Task: estimate the PET-MAD-S 1.6 (machine-learned potential) result for Rh7Al3 (space group C2/m).
Answer: lowest optical phonon at the zone centre (negative if imaginary) 96.58 cm⁻¹

Task: estimate the PBEsol result for HfLa2 (space group No. 71).
Answer: density of states within about 0.4 eV of the Fermi level 1.431 states/eV per atom

Q: What does MACE-MPA-0 (machine-learned potential) give for a (110)-oriented surface of As2BeGe (space group No. 122) (7.6 Å thick)?
A: The surface energy is 0.7 J/m².

Task: estimate the HSE12+SOC result for a (100)-oriented surface of AgTiZr (space group No. 107) (9.3 Å thick).
Answer: density of states within about 0.2 eV of the Fermi level 0.486 states/eV per atom

Task: estimate the PBEsol result for Zr substituting for Np in NpAl3 (space group Pm-3m) (1 in 8) (remark: not the ground state).
Answer: lattice constant a 4.193 Å, mean distance from the doped site to its 12 nearest neighbours 2.943 Å and change in volume per atom -1.395 %

Task: estimate the HISS result for a (001)-oriented surface of perovskite CrInO3 (10.3 Å thick) (remark: not the ground state).
Answer: calculated band gap 3.5 eV

Task: estimate the SCAN+rVV10 result for a (0001)-oriented surface of scandium(III) telluride (space group No. 167) (9.9 Å thick).
Answer: electron affinity 4.8 eV

Task: estimate the vdW-DF-cx result for a (110)-oriented surface of Ba2N3P (space group No. 63) (10.9 Å thick).
Answer: electron affinity 1.8 eV

Task: estimate the r2SCAN result for Hf2NZr (space group No. 52).
Answer: lattice constant a 5.611 Å, lattice constant b 5.155 Å and lattice constant c 9.807 Å

Q: What does HSE03 give for W substituting for Zr in Zr (space group Fm-3m) (1 in 27)?
A: The density of states within about 0.4 eV of the Fermi level is 1.273 states/eV per atom.

Q: What does HSE06 give for a neutral missing Ti atom (v(Ti)) in Mo6NbTi (space group No. 123) (32-atom cell, chemical potentials of the pure elements) (remark: doubtful: it includes the strain energy of another functional's geometry)?
A: The formation energy is 4.5 eV.

Q: What does r2SCAN give for a (100)-oriented surface of Cl4CsCu2Tl (space group No. 23) (7.4 Å thick)?
A: The mean distance to the nearest neighbour is 2.417 Å, the distance between the film's outermost nuclei is 6.277 Å and the shortest distance between two atoms is 2.109 Å.

Q: What does BLYP give for a (100)-oriented surface of Al3Ni5 (space group No. 55) (7.4 Å thick)?
A: The calculated band gap is 0.0 eV.

Q: What does LDA give for Zr6RuTeSe (space group P-6)?
A: The density of states within about 0.4 eV of the Fermi level is 0.801 states/eV per atom and the energy of mixing from Zr6RuTe2 and Zr6RuSe2 in the P-62m structure is -0.775 meV/atom.

Task: estimate the r²SCAN+SOC result for neutral antisite Ga on the Sc sublattice (Ga(Sc)) (next to 3 N) in CGa2NSc4 (space group No. 164) (32-atom supercell).
Answer: density of states within about 0.4 eV of the Fermi level 0.368 states/eV per atom

Q: What does HSE12 give for the (100) surface of YRh2Zn2 (space group P4/mbm) (7.2 Å film)?
A: The density of states within about 0.2 eV of the Fermi level is 0.340 states/eV per atom.

Task: estimate the PBEsol result for a (110)-oriented surface of Co2Fe4Mn3Ni (space group No. 47) (4.0 Å thick) (remark: doubtful).
Answer: net magnetic moment 1.7 μB per atom

Task: estimate the PBEsol result for NiP7Zn4 (space group No. 1) (intermediate pair) (remark: doubtful: the reference from which the result counts may be unsound).
Answer: interaction energy of the pair (negative for attraction) -0.727 eV

Q: What does PBEsol give for the (001) surface of K2TlVSe4 (space group I-42m) (19.1 Å film)?
A: The ionization potential is 5.4 eV.

Q: What does PET-OMat-S (machine-learned potential) give for Fe6GeSiSn (space group No. 174)?
A: The bulk modulus is 125 GPa.

Task: estimate the MACE-MPA-0 (machine-learned potential) result for a neutral missing Ba atom (v(Ba)) in Au4Ba2Ga3Sn (space group No. 115) (30-atom cell, chemical potentials of the pure elements).
Answer: formation energy 3.0 eV

Q: What does rev-vdW-DF2 give for Sb substituting for Co in Co2HfSi2 (space group I4/mmm) (1 in 10)?
A: The density of states within about 0.4 eV of the Fermi level is 0.573 states/eV per atom.

Task: estimate the HSE06 result for a (100)-oriented surface of InIr8 (space group No. 139) (8.2 Å thick).
Answer: work function 4.7 eV

Q: What does LDA give for a (100)-oriented surface of Ag4Cu (space group No. 63) (5.9 Å thick)?
A: The calculated band gap is 0.0 eV.

Q: What does PBEsol give for an atomically thin sheet of silver tetrachloroaurate?
A: The ionization potential is 6.6 eV.

Q: What does CHGNet 0.3.0+D3(BJ) (machine-learned potential) give for an atomically thin sheet of cadmium bromide (space group No. 166) (thickness of 2 layers)?
A: The cleavage energy is 0.2 J/m².

In the lab, undoped K2Cu2GeS4 (monoclinic) shows a band gap of 2.3 eV (single crystal).
Q: What does HSE06 give for Al substituting for Ge in K2Cu2GeS4 (space group P2/c) (1 in 4)?
A: The calculated widest gap near the Fermi level is 2.394 eV, the calculated gap between filled and empty levels is 0.083 eV, the net spin moment of the cell is 1 μB and the largest spin moment on one atom is 0.126 μB.

Task: estimate the r²SCAN+D3(BJ)-ATM result for S5TeZn6 (space group No. 5).
Answer: calculated smallest direct gap 2.220 eV

Task: estimate the rMS-RPBEl result for In2Ga2N3As (space group Cm).
Answer: calculated band gap 0.0 eV

Task: estimate the LDA result for Fe2Pd3Pt3 (space group Fmmm) (remark: not the ground state).
Answer: formation energy -0.1 eV per atom

Task: estimate the PBEsol result for Ba substituting for La (12-fold site) in La3PdCu3 (space group C2) (1 in 15).
Answer: density of states within about 0.4 eV of the Fermi level 0.840 states/eV per atom

Task: estimate the N12 result for a (100)-oriented surface of IrSi2Ti2 (space group No. 127) (9.1 Å thick).
Answer: density of states within about 0.2 eV of the Fermi level 0.571 states/eV per atom